When CaPdCd (P-62m) is calculated with r²SCAN, the net magnetization is 0.00 Bohr magnetons per atom. We ran HSE06 on Li₂HgSiTe₄ (I-42m) and found that its net magnetization is 0.00 Bohr magnetons per atom. When lutetium nickel borocarbide (LuNi₂B₂C) (I4/mmm) is calculated with r²SCAN, the net magnetization is 0.00 Bohr magnetons per atom. We ran r²SCAN on LiTmSn₂ (Cmcm) (remark: 4f moments left out) and found that its net magnetization is 0.00 Bohr magnetons per atom. When Mg₃CuZn₅ (P6₃/mcm) is calculated with r²SCAN, the net magnetization is 0.00 Bohr magnetons per atom. We ran r²SCAN on CaZnBeN₂ (Fmmm) and found that its net magnetization is 0.00 Bohr magnetons per atom. We ran r²SCAN+rVV10 on K₂BaHgBi₂ (Pmc2₁) and found that its net magnetization is 0.00 Bohr magnetons per atom. We ran r²SCAN on LiAuZn (P3m1) and found that its net magnetization is 0.00 Bohr magnetons per atom. We ran r²SCAN on BaYAuTe₃ (Cmcm) and found that its net magnetization is 0.00 Bohr magnetons per atom. We ran r²SCAN on RbKGe2I6 (P21) and found that its net magnetization is 0.00 Bohr magnetons per atom. We ran PBEsol on ScTa₃C₄ (Pm-3m) and found that its net magnetization is 0.00 Bohr magnetons per atom. We ran r²SCAN on Li₂PdAu (P4/mmm) and found that its net magnetization is 0.00 Bohr magnetons per atom. We ran r²SCAN on ThIr₂BeB (I4mm) and found that its net magnetization is 0.00 Bohr magnetons per atom. When CsCuSeO3 (P21/m) is calculated with r²SCAN, the net magnetization is 0.00 Bohr magnetons per atom. When Sr3CaSi2S8 (P1) is calculated with r²SCAN, the net magnetization is 0.00 Bohr magnetons per atom. We ran r²SCAN+rVV10 on Cs₂Rb₃AgSb₂ (R3m) and found that its net magnetization is 0.00 Bohr magnetons per atom. When K2Cu3S3 (P-62m) is calculated with r²SCAN, the net magnetization is 0.00 Bohr magnetons per atom. When YRh₂B₂ (I4/mmm) is calculated with r²SCAN, the net magnetization is 0.00 Bohr magnetons per atom. When nickel(II) telluride (NiTe) (F-43m) is calculated with r²SCAN+rVV10, the net magnetization is 0.00 Bohr magnetons per atom. We ran PBEsol on LaZn₂Al₂ (I4/mmm) and found that its net magnetization is 0.00 Bohr magnetons per atom. We ran r²SCAN on IrAl2Si (P63/mmc) and found that its net magnetization is 0.00 Bohr magnetons per atom. We ran r²SCAN+rVV10 on tungsten thiotetrachloride (WSCl₄) (P-1) and found that its net magnetization is 0.00 Bohr magnetons per atom. We ran r²SCAN on cobaltite (cobalt sulfarsenide) and found that its net magnetization is 0.00 Bohr magnetons per atom. We ran r²SCAN on K2Sn2BiAs (Pca21) and found that its net magnetization is 0.00 Bohr magnetons per atom.